When MgSb2Se4 [#12] (at 300 K) is calculated with r2SCAN+rVV10, the cutoff frequency for 50% of the phonon heat transport is 30 cm-1 and the cutoff frequency for 90% of the phonon heat transport is 97 cm-1.